DFT results

crystal  symmetry  theory  result
Sn₄BiGd₃O₁₄  R3̄m  r2SCAN  m_h* (ab plane) 4.5 m_e; hole effective mass along c 1.3 m_e
PdHgKF₆  C2  r2SCAN  hole effective mass at 10° from [101̄] 14 m_e